First-principles data

Task: estimate the HSE06 hybrid DFT result for a substitutional Pd impurity at the W site in tungstenite (tungsten disulphide) [P6$_3$/mmc].
Answer: zero-phonon line energy E$_{ZPL}$ for capture of an electron by the defect with charge 0 0.94 eV

Q: What does DD-RSH-CAM give for a substitutional Nb impurity at the Zn site in indium gallium zinc oxide [R3m]?
A: The zero-phonon line energy E$_{ZPL}$ for capture of a hole by the defect with charge +2 is 4.01 eV, the d$_{FC}$ (hole capture, initial charge state +2) is 1.32 eV, the average phonon energy for hole capture in charge state +2 is 77 meV, the lower bound on the electron–phonon coupling strength (Huang–Rhys S) for hole capture at defect charge +2 is 17.2, the classical barrier ΔE$_b$ for non-radiative hole capture in the +2 charge state is 1.38 eV and the emission peak energy for radiative hole capture in charge state +2 is 2.69 eV.